{"formula": "isolated slab with 8 metal-atom layers built from bulk P21/c HfO2 in the (-111) orientation", "case": "with 4 adsorbed H2O per face in a 44 Å² surface unit cell", "xc": "r2SCAN on r2SCAN+rVV10 geometries", "remark": "not checked against measurements; some molecules are loosely bound and turn easily; sensitive to the arrangement of H", "magnitude of the difference between its faces' vacuum levels [eV]": 0.00}
{"formula": "vacuum-separated ZrO2 (110) slab containing 6 cation planes and constructed from the tetragonal structure (space group P42/nmc)", "case": "indices for (a, b, c) = (3.6, 3.6, 5.2) Å, 2 H2O(ads) per 26 Å² on each side", "xc": "PBEsol on r2SCAN+rVV10 geometries", "remark": "not checked against measurements; sensitive to the arrangement of H", "magnitude of the difference between its faces' vacuum levels [eV]": 0.01}